formula  space group  case  theory  calculated band-gap energy [eV]  measured
hafnium silicide Hf3Si2  P4/mbm  (1 0 0) face, slab thickness = 17.4 Å  HSE06 hybrid DFT  0.00  -
NbV2Mo intermetallic  P4/mmm  (1 1 0) face, slab thickness = 8.7 Å  HSE06 hybrid DFT  0.00  -
vanadium tungsten silicide VW2Si6  C222  -  DFT-LDA  0.00  -
YScCu2Ga2 intermetallic  P-3m1  (11-20) face, slab thickness = 4.2 Å  HSE12  0.00  -
Zr8Sn intermetallic  -  slab model of the (110) surface, ~14 Å thick ({100} of the parent cubic lattice), outermost Zr replaced by Sc  HSE06 hybrid DFT  0.00  -
Ta2WMn  -  (100) film, about 9 Å thick ({110} on the underlying cubic axes), with Cu for the outermost Mn  HSE12s+SOC  0.00  -
potassium lithium arsenide KLi2As  R-3m  -  HISS  1.34  -
calcium palladium zinc germanide CaPdZn2Ge  Imm2  (1 0 0) face, slab thickness = 6.2 Å  TASK  0.00  -
potassium cadmium tin sulfide K2CdSnS4  C2  -  HSE06 hybrid DFT  3.02  K2CdSnS4 (monoclinic): band gap 2.2 eV
CdHg3STe3  Pmm2  -  r2SCAN meta-GGA  0.00  -
cesium rhodium selenide CsRhSe2  P-3m1  (11-20) face, slab thickness = 7.7 Å  HSE06 hybrid DFT  1.29  -
nickel silicide Ni2Si  P4/nmm  -  HSE03  0.00  Ni2Si (Pnma): band gap 0 eV (metallic, no gap)